r²SCAN run on Np2C3 (neptunium sesquicarbide) in I-43d finished: ΔH_f = -0.3 eV/atom
r²SCAN run on Rb3BP2 in C2/c finished: ΔH_f = -0.5 eV/atom